Computed values

## RbNa2Bi (Fm-3m)
vdW-DF-cx results
remark: doubtful: it includes the strain energy of another functional's geometry
E_f: -0.40 eV per atom

## BaGeNa2SSe3 (P1)
SevenNet-l3i5+D3(BJ) (machine-learned potential) results
cell volume per atom: 25.7 A^3/atom

## AlGa3TeSeS2 (P1), P1 order with 0% unlike pairs
HSE12s results
remark: doubtful: it includes the strain energy of another functional's geometry
energy relative to the Cm ordering: 25.53 meV atom⁻¹

## Ba3V2O8 (R-3m), +2% biaxial strain in the (0001) plane
r2SCAN results
CBM effective mass: 2.15 mₑ

## O5Sc2Sr2 (P4/mmm), -2.25% biaxial strain in the (100) plane, other dimensions held
DD-r2SCANH results
calculated energy band gap: 4.58 eV

## AlMg2N4Sb (Pmn21), +1.5% uniaxial strain along [001], other dimensions held
HSE06 results
CBM effective mass: 0.25 mₑ

## AgPt5 (P4/mmm), +1.6% biaxial strain in the (100) plane, other dimensions held
LDA results
calculated energy band gap: 0.00 eV

## Fe6NiPt (P4/mmm), P4/mmm order with 33% unlike pairs
AM05 results
mean density of states in a window of roughly ±0.4 eV centred on E_F: 1.029 states/eV per atom
spin polarization near E_F: -48.51 %
maximum atom-resolved spin moment: 2.668 μ_B

## Al2AsP (Pmn21), +2.4% uniaxial strain along [010]
PBEsol+D3(BJ) results
directionally averaged hole effective mass (harmonic mean): 0.360 mₑ

## BaPd2Sb2Zr (P-3m1), +1.5% biaxial strain in the (0001) plane
MS-PBEl results
calculated energy band gap: 0.00 eV

## MnFeIr2Co2Pb2 (P-4m2), on the lattice of MnFeIr2Co2Ga2
r2SCAN results
mean density of states in a window of roughly ±0.2 eV centred on E_F: 0.348 states/eV per atom
spin polarization near E_F: -8.09 %
maximum atom-resolved spin moment: 3.653 μ_B

## TaWO5 (C2/c)
r2SCAN results
mean density of states in a window of roughly ±0.4 eV centred on E_F: 0.303 states/eV per atom

## Pb2U (Cmmm)
PET-OMat-S (machine-learned potential) results
cell volume per atom: 28.2 A^3/atom

## CoMo5Ti2 (Pmmm), +3% uniaxial strain along [100]
PBEsol results
cell volume per atom: 14.8 A^3/atom

## FeGa2Ti2 (P4/mbm)
optB88-vdW results
net spin moment: 0.16 μ_B/atom

## AlPtV (P63/mmc), on the lattice of MnPtAl
r2SCAN results
mean density of states in a window of roughly ±0.2 eV centred on E_F: 0.929 states/eV per atom
spin polarization near E_F: 59.77 %
G_H: 30.65 GPa
Hill-averaged Young's modulus: 86.51 GPa
second-order elastic constant C11: 304.2 GPa
second-order elastic constant C12: 156.7 GPa

## Ag2CoSc3 (P4/mmm)
LDA results
remark: doubtful: it includes the strain energy of another functional's geometry
E_f: -0.35 eV per atom

## AgCa2Ge2 (C2/m)
MACE-MPA-0 (machine-learned potential) results
bulk modulus: 51 GPa

## La4P2SbSe (P2/m)
PBEsol results
E_f: -1.63 eV per atom

## CdMn3O4 (R-3m)
PBEsol results
E_f: -1.13 eV per atom

## Be3Ge4MgP8 (C2), -2.25% biaxial strain in the (001) plane
PET-OMat-S (machine-learned potential) results
cell volume per atom: 18.3 A^3/atom

## AlBIn2Sb4 (Amm2)
PET-MAD-S 1.6 (machine-learned potential) results
lowest zone-center optical phonon frequency (negative if imaginary): 39.08 cm^-1

## AlIn2Se2Te (Cm), -1% biaxial strain in the (001) plane
rev-vdW-DF2 results
directionally averaged hole effective mass (harmonic mean): 0.210 mₑ
elastic strain energy: 1.491 meV atom⁻¹
mean in-plane stress σ_∥ (positive = tensile): -0.786 GPa

## CdMg2Se4Zn (Cm)
PET-MAD-S 1.6 (machine-learned potential) results
remark: without LO-TO splitting
maximum zone-center phonon frequency (no LO-TO splitting): 306 cm^-1

## Mo8Cr (I4/mmm)
r2SCAN results
mean density of states in a window of roughly ±0.2 eV centred on E_F: 0.570 states/eV per atom

## OsPdSc2 (P4/mmm), on the lattice of Sc2OsNi
r2SCAN results
remark: doubtful
average v_F: 5.930 10⁵ m/s

## MoNb4W5 (P4/mmm), -0.8% uniaxial strain along [100]
r2SCAN results
cell volume per atom: 16.6 A^3/atom

## Ba2H3In3Si3Sr (R3)
MS2 results
remark: doubtful: it includes the strain energy of another functional's geometry
E_f: -0.36 eV per atom

## C8H12N4 (P-1)
r2SCAN+rVV10 results
remark: doubtful
directionally averaged hole effective mass (harmonic mean): 7.554 mₑ

## AgAuGa2Te8 (P-1)
r2SCAN results
length of lattice vector a: 6.780 Å
b-axis length: 6.979 Å
c lattice constant: 8.337 Å
ρ_calc: 7.308 g/cm³
mean nearest-neighbor separation: 2.775 Å

## AlAsIn2P2 (Cm)
RPA@r2SCAN results
E_f: -0.45 eV per atom

## Au4Ba3Sr (P3m1)
LDA results
remark: doubtful: it includes the strain energy of another functional's geometry
E_f: -0.56 eV per atom